NbMoN2 in P-3m1, -2% biaxial strain in the (0001) plane | r2SCAN+rVV10 | density of states within about 0.2 eV of the Fermi level: 0.379 states/eV per atom | mean Fermi velocity: 6.276 10⁵ m/s
β-brass (CuZn) in Pm-3m | GGA-PBEsol | density of states within about 0.2 eV of the Fermi level: 0.244 states/eV per atom | mean Fermi velocity: 12.93 10⁵ m/s | elastic constant C12: 132.2 GPa | elastic constant C44: 98.19 GPa [observed: C12 109.1 GPa (beta-brass, single crystal, 298 K, ultrasonic pulsing), C44 82.4 GPa (single crystal)]